Computed values

According to r²SCAN, tetragonal CaLa₂In₂ in #127 has a Ca atomic magnetic moment μ(Ca) of 0.10 μ_B and a La atomic magnetic moment μ(La) of 0.13 μ_B.
At the r2SCAN+rVV10 level, orthorhombic NaOH·H₂O in #61 shows a nearest-neighbour bond length d(O–H) of 0.97 Å and a nearest-neighbour bond length d(Na–O) of 2.30 Å.
At the r2SCAN + spin-orbit coupling level, monoclinic ZnH₂P₂O₇ in #15 shows a valence-band spin splitting Δv of 0.00 meV, a VB spin-splitting coefficient α of 0.00 eV Å, a spin-orbit-induced spin splitting in the conduction band of 0.00 meV and a conduction-band spin-splitting coefficient α of 0.00 eV Å.
According to r2SCAN+rVV10, rhombohedral TlGdSe₂ in #166 has a compression modulus of 45 GPa.